DFT results

Ba3Cr4Sb(PO4)8 [P1] by r2SCAN+U (remark: the magnetic order is undecided) → total magnetic moment per atom 0.19 μB per atom
CoGa₁₁Se₃₀ (cobalt gallium selenide) [P1] by r2SCAN+rVV10 (remark: the magnetic order is undecided) → total magnetic moment per atom 0.05 μB per atom
HgMn15O4F24 [Cm] by r2SCAN+U → total magnetic moment per atom 0.00 μB per atom
Ca-Ag-Zn compound CaAg₂Zn₃ [P6/mmm] by DFT-PBEsol → total magnetic moment per atom 0.00 μB per atom